When gaseous VCl3(NiPr2) (name: trichloro(diisopropylamido)vanadium) is calculated with G0W0@ωB97X-D3(BJ)//ωB97X-D3(BJ) (remark: not checked against measurements), the binding energy of occupied level 31 (counted from the highest, with levels of like energy grouped) is 24.2 eV, the binding energy of occupied level 32 (counted from the highest, with levels of like energy grouped) is 25.7 eV and the binding energy of occupied level 33 (counted from the highest, with levels of like energy grouped) is 28.5 eV.